## tetragonal InScN$_2$ in P$\bar{4}$m2
LDA results
remark: without LO-TO splitting
top optical phonon: 604 cm⁻¹